Within r²SCAN, the Ca-La-Y-Co compound CaLa$_{2}$YCo in P4/mmm is found to have a density of states at the Fermi energy of 1.24 per eV per atom.

Within HSE, C6H8CdN6O6 in P21/c is found to have a calculated band gap of 5.77 eV.